cubic Mo (molybdenum) (Im-3m, cubic), pair of substitutional magnesium (replacing molybdenum) and interstitial carbon atoms, cell with 108 lattice sites, defect–defect distance 1.97 Å, 4 bridging host atoms, C 5-fold coordinated to Mo; DFT (r2SCAN) (remark: not checked against measurements; the interaction reaches far, so further shells and periodic images may matter); binding energy of the complex (positive if association is favoured): 0.277 eV
Ru (P63/mmc), Ti-F pair (Ti on Ru's site and F off-centre on a vacant Ru site), 96-site supercell, 3.58 Å apart, on lattice sites 4.27 Å apart, sharing 3 host neighbours, F beside 3 Ru; PBEsol on rescaled r2SCAN geometries (remark: the same calculation in r2SCAN missed its lab check on indium's pairs in Cu and Ag; may include binding to the vacancy beside F; the interaction reaches far, so further shells and periodic images may matter); binding energy of the complex (positive if association is favoured): -0.149 eV